Compound & System & Theory & Remark & C_Q (e²qQ/h) of ¹⁷O [MHz] \\
\hline
amorphous InGaZnO4 of low density (5.24 g/cm³) & O atom (bonded to 1 In and 2 Ga; 3.04 Å from the defect) at interstitial H (charge -1; as a hydroxyl; nearest metals Ga at 2.3 Å, Zn at 2.6 Å, Ga at 2.7 Å, Ga at 3.0 Å and In at 3.6 Å) & LAK on r2SCAN geometries & such values missed their lab check; a learned potential made the glass; metals trap two of the electrons, and in HSE06 such forms are almost never as stable as charge +1 & 4.70 \\